In3GaPAs3 in P3m1, (11-20) surface, 8.4 Å film by DFT-PBEsol -> valence band maximum below the vacuum level 5.21 eV
H3OBr, neutral H vacancy in a sheet, 35-atom cell by DFT-r2SCAN -> theoretical largest energy gap near the Fermi level 4.538 eV, theoretical electronic gap between occupied and empty levels 1.073 eV
orthorhombic InHf2B2(110) in Cmmm, No. 65, 9.1 Å film by DFT-HSE06 -> theoretical bandgap 0.00 eV
rhombohedral PtV3Hf2 in R-3m, No. 166 by TM -> electronic DOS in a window of about ±0.4 eV centered on the Fermi energy 0.850 states/eV per atom
rhombohedral AuCo2Si4 in R-3m, No. 166 by DFT-r2SCAN -> lattice constant a 3.677 Å, length of lattice vector c 24.71 Å
trigonal SnVS3Te in P3m1, No. 156, neutral S-on-Sn antisite defect, 24-atom cell, from the pure elements by r2SCAN+D3(BJ) -> defect formation energy 3.20 eV
tetragonal Ni3Ta2 in P4/nmm, No. 129, vanadium dopant on a Ta site (10-fold site), 1 in 16 by BEEF-vdW (remark: doubtful: it includes the strain energy of another functional's geometry) -> energy of substitution 0.51 eV
GaTe in R-3m, sheet, 1 layer by DFT-r2SCAN -> valence band maximum below the vacuum level 5.47 eV [experiment: GaTe (C2/m): ionisation energy 4.95 eV]
orthorhombic MgRb2ClBr3(100) in Immm, No. 71, 10.0 Å film by DFT-PBEsol -> valence band maximum below the vacuum level 5.65 eV
tetragonal Ni3Pd(110) in P4/mmm, No. 123, 5.5 Å film by BLYP+SOC (remark: doubtful: it includes the strain energy of another functional's geometry) -> surface formation energy 1.21 J/m²
monoclinic ZnCdMgTe3(010) in Cm, No. 8, 4.5 Å film by PET-OMat-S (machine-learned potential) -> surface formation energy 0.20 J/m²
trigonal Pd2Co3Fe(11-20) in P3m1, No. 156, 3.9 Å film by DFT-r2SCAN -> surface formation energy 1.98 J/m²
tetragonal SnGa2MgAs4 in I-42m, No. 121, Cd dopant on a Ga site, 1 in 10 by DFT-PBEsol (remark: doubtful) -> energy of substitution 0.90 eV
tetragonal CoTl3Cl5 in I4/mcm, No. 140, Rb dopant on a Tl site (8-fold site), 1 in 12 by r2SCAN+rVV10 -> total magnetization of the cell 12 μB, largest local magnetic moment (spin contribution) 2.524 μB
orthorhombic Ir5Cr(010) in Cmmm, No. 65, 5.7 Å film by DFT-PBEsol -> surface formation energy 3.09 J/m²
Heusler AlCu2Ti, Nb dopant on a Cu site, 1 in 16 by DFT-HSE06 -> electronic DOS in a window of about ±0.4 eV centered on the Fermi energy 0.325 states/eV per atom
BeAl2Te4 in I-4, neutral Al vacancy (site 2 of 2), 35-atom cell by DSH -> total magnetization of the cell 1 μB, largest local magnetic moment (spin contribution) 0.173 μB
monoclinic SnGaAu3 in P2_1/m, No. 11 by GAM -> electronic DOS in a window of about ±0.2 eV centered on the Fermi energy 0.353 states/eV per atom
monoclinic Bi2Se3O10 in C2/c, No. 15, Cd dopant on a Bi site, 1 in 4 by DFT-r2SCAN -> energy of substitution 1.81 eV
orthorhombic osmium tetrabromide (OsBr4) in Cmmm, No. 65, Sb dopant on an Os site, 1 in 6 by rev-vdW-DF2 (remark: doubtful: the moment doesn't fit the electron count, so bands are partly filled on this k-mesh) -> total magnetization of the cell 2.812 μB, largest local magnetic moment (spin contribution) 1.278 μB
cubic FeSeS(001) in P2_13, No. 198, 8.3 Å film by DFT-r2SCAN -> CBM depth below vacuum 4.29 eV
tetragonal AlFe2Ti3 in P4/mmm, No. 123, neutral Ti-on-Al antisite defect, 24-atom cell by mBEEF -> electronic DOS in a window of about ±0.4 eV centered on the Fermi energy 0.611 states/eV per atom, spin polarisation of the electronic states near the Fermi level -8.87 %, total magnetization of the cell 1.342 μB, largest local magnetic moment (spin contribution) 0.672 μB
rhombohedral Zn2AgSc4Mg(11-20) in R-3m, No. 166, 7.2 Å film by HSEsol -> work function φ 3.96 eV
tetragonal Ru3V2 in I4/mmm, No. 139, Ti dopant on a vanadium site, 1 in 10 by PBEsol+DMFT -> largest paramagnetic-state d-shell local moment at long times 0.131 μB, max. d-shell μ_inst 1.783 μB
Y3RhAlIn2Ge2 in Ama2 by r2SCAN+rVV10 -> electronic DOS in a window of about ±0.4 eV centered on the Fermi energy 0.300 states/eV per atom
cubic RhMnHf2(110) in Fm-3m, No. 225, 11.2 Å film by DFT-PBEsol -> theoretical bandgap 0.00 eV
cubic Cu4IrTa in F-43m, No. 216, neutral Ta-on-Ir antisite defect, 24-atom cell by MS2 -> electronic DOS in a window of about ±0.4 eV centered on the Fermi energy 0.624 states/eV per atom
Ti2NbGe2 in P4/mbm, neutral Nb-on-Ti antisite, 40-atom cell by DFT-r2SCAN -> electronic DOS in a window of about ±0.4 eV centered on the Fermi energy 0.480 states/eV per atom
tetragonal Cu2PrGe2 in I4/mmm, No. 139, neutral Pr-site vacancy, 25-atom cell, from the pure elements by SevenNet-0 (machine-learned potential) -> defect formation energy 3.64 eV
CoCuK2H6, (11-20)-oriented slab, about 11 Å thick (on the ordered crystal's own axes), with Br for the outermost H by MS1 -> valence band maximum below the vacuum level 5.59 eV
tetragonal ordered Hg0.5Zn0.5Se0.75Te0.25 in P-4m2, No. 115 by DFT-HSE06 (remark: doubtful) -> theoretical largest energy gap near the Fermi level 0.564 eV
orthorhombic RhSr2BaO5(100) in Immm, No. 71, 3.8 Å film by HSEsol -> largest local magnetic moment (spin contribution) 0.628 μB